Simulation summary

With GW (G0W0 from r2SCAN), we obtain for SiH8 [I-4m2, no. 119] (at 1 GPa) a calculated E_g of 10.79 eV.